Calculated properties

Task: estimate the r2SCAN+U result for cobalt chromate (CoCrO4) in Cmcm.
Answer: density 4.07 g/cm³ and energy relative to the most stable decomposition products -36 meV per atom
Experimentally, CoCrO4 (phase not stated) has a density of 4 g/cm³ (298 K).